DFT results

r2SCAN predicts that a (001) slab of Rh4Zn3Al in P4/mmm has an adsorption energy of S by r2SCAN of -2.648 eV.

r2SCAN gives a (01-12) slab of Mg2Ni3P in R-3m (slab: large) an adsorption energy of S by r2SCAN of -2.93 eV.

r2SCAN gives the (110) surface of CeNi2Cu2Al in Cmmm (slab: large) an adsorption energy of S by r2SCAN of -3.06 eV.

r2SCAN predicts that ZrPd5Si in P4/mmm (remark: −2.18 eV on another face) has an adsorption energy of S by r2SCAN of -1.335 eV.

r2SCAN predicts that Ba3Ag4Sn4 in Immm (slab: large) (remark: −1.74 eV on another face) has an adsorption energy of S by r2SCAN of -2.31 eV.

r2SCAN gives Pd4AlSi in Pmc21 (slab: large) (remark: −1.16 eV on another face) an adsorption energy of S by r2SCAN of -1.688 eV.

r2SCAN gives a (001) slab of Li3Mo15Se19 in P2_1/m (slab: large) an adsorption energy of S by r2SCAN of -0.27 eV.

r2SCAN gives NdCoSi2 in Cmcm (remark: −2.30 eV and −2.39 eV on other faces) an adsorption energy of S by r2SCAN of -2.14 eV.

r2SCAN predicts that a (0001) slab of Cr5Ge3C in P6_3/mcm has an adsorption energy of S by r2SCAN of -1.37 eV.